First-principles data

| Formula | Theory | Remark | Result |
|---|---|---|---|
| cubic GaAs (110) on a B3 BeTe (110) substrate | r²SCAN+rVV10 with HSE06 band edges | - | barrier height for holes going from the film to the substrate 0.34 eV |
| hexagonal TaS2 (0001)/rhombohedral InGaZnO4 (11-20) contact | r²SCAN+rVV10 with HSE06 band edges | this method failed a lab check: a barrier's change between two metals on one substrate | electron barrier height 1.93 eV; hole barrier height 1.06 eV |
| Ga (010) deposited on HfN (110) | r²SCAN+rVV10 | - | separation work 2.72 J/m^2; work of adhesion (limited to the metal's work of cohesion) 2.64 J/m^2; Young's contact angle 0 °; equilibrium interfacial distance d0 2.18 Å |
| trigonal Ni2In3 (0001)/hexagonal WS2 (0001) | r²SCAN+rVV10 | this method failed a lab check: work of separation | ideal work of separation (W_sep) 0.43 J/m^2 |